Calculations on the gas-phase reaction Ru(acac)2(CO) + cyclo[NHSiH2NHSiH2] → RuH(cyclo[NSiH2NHSiH2])(acac)2(CO) (second reactant: a molecular model of a silazane ring of two Si; surface modeled: silicon nitride; acac: acetylacetonate) with ωB97M-V//ωB97X-D3(BJ) yield an Eckart tunnelling factor κ at 100 °C for the highest TS of 1, an Eckart tunnelling factor κ at 200 °C for the highest TS of 1, an Eckart tunnelling factor κ at 300 °C for the highest TS of 1 and an Eckart tunnelling factor κ at 400 °C for the highest TS of 1.
With ωB97M-V//ωB97X-D3(BJ), we obtain for the gas-phase abstraction Hf(CH3O)4 + O → Hf(CH3O)3(HCHO) + OH an Eckart tunnelling factor κ at 100 °C for the highest TS of 1, an Eckart tunnelling factor κ at 200 °C for the highest TS of 1, an Eckart tunnelling factor κ at 300 °C for the highest TS of 1 and an Eckart tunnelling factor κ at 400 °C for the highest TS of 1.